Computed values

[PBEsol ΔSCF on HSE06 geometries] HfO₂ (monoclinic, (001) orientation) on SiO₂ (amorphous), Hf atom (bonded to 6 O at 2.05 to 2.30 Å; 2.1 Å from the defect's centre; 4.1 Å into the monoclinic HfO2 from the interface) at an O vacancy (charge 0; 5.9 Å into the monoclinic HfO2 from the interface) in a stack (remark: atoms' shifts narrowly missed their lab check; one small model of the interface; the frozen core made Hf's shifts 21% too large in test molecules): Hf 4f chemical shift relative to the same atom in the absence of the defect = -0.66 eV, ΔEB^initial(Hf 4f) vs. the same atom without the defect = -0.29 eV, Hf 4f ΔBE, final-state part (with defect minus without, same atom) = -0.37 eV
[HSE06 ΔSCF] layer of (100)-oriented o-Hf₀.₅Zr₀.₅O₂ with an amorphous SiO₂ underlayer, Hf atom (bonded to 6 O at 1.97 to 2.40 Å; 3.1 Å from the defect's centre; 1.3 Å into the orthorhombic Hf0.5Zr0.5O2 from the interface) at an O vacancy with added N (charge +5; 1.4 Å into the amorphous SiO2 from the interface) in a stack (remark: atoms' shifts narrowly missed their lab check; one small model of the interface; the alloy is an ordered stand-in; includes a wider rearrangement of the stack; atoms move off their sites; the frozen core made Hf's shifts 21% too large in test molecules): Hf 4f core-level shift from the average line within undefected orthorhombic-phase Hf₀.₅Zr₀.₅O₂ = 1.42 eV